Simulation summary

Nb2VN3 in P-3m1, under an applied pressure of 3 GPa / PBEsol / a: 3.017 angstrom / c-axis length: 7.420 angstrom / mass per unit volume: 7.916 g/cm^3 / mean nearest-neighbor separation: 2.120 angstrom / d_min(V–first shell): 2.068 angstrom / first-shell V bond distance (max.): 2.068 angstrom
CoNi3Si4 in Pm / PBE / a: 5.223 angstrom / b lattice parameter: 3.234 angstrom / c-axis length: 5.730 angstrom / mass per unit volume: 5.960 g/cm^3 / mean nearest-neighbor separation: 2.281 angstrom / angle β between the conventional lattice vectors a and c: 90.14 °
In2GaAs2Sb in P3m1 / PBEsol / a: 4.309 angstrom / c-axis length: 21.24 angstrom / mass per unit volume: 5.552 g/cm^3 / mean nearest-neighbor separation: 2.605 angstrom
SrPbTi2S6 in P4/mmm, under an applied pressure of 2 GPa / PBEsol / a: 4.673 angstrom / c-axis length: 9.359 angstrom / mass per unit volume: 4.737 g/cm^3 / mean nearest-neighbor separation: 2.530 angstrom / d_min(Pb–first shell): 3.294 angstrom / first-shell Pb bond distance (max.): 3.304 angstrom